We ran PET-OMat-S (machine-learned potential) on FeCuSi2 in Pmn21 (remark: doubtful: it relaxed to a cell whose proportions differ from the given one's by over 8%; without LO-TO splitting) and found that its ω_max(Γ) is 409 cm^-1.
We ran PBE on InGaAlAs3 in P3m1, #156 and found that its average volume per atom is 25.7 Å³ per atom.
When Ga5InP2As4 in R3, #146 is calculated with PBEsol, the average volume per atom is 22.6 Å³ per atom.
We ran PBEsol on CdZn2Se3 in P63mc and found that its calculated E_g^dir is 0.766 eV.